CsCl-type ruthenium monosilicide, Ru-site Pb, Pb doping level: 6.25% by r2SCAN meta-GGA => density of states within about 0.4 eV of the Fermi energy 0.299 states/eV per atom
Hf₅Si₃ (space group P6₃/mcm, No. 193), Hf-site Lu (8-fold site), 1/20 substitution by HSE06 hybrid DFT => density of states within about 0.4 eV of the Fermi energy 0.360 states/eV per atom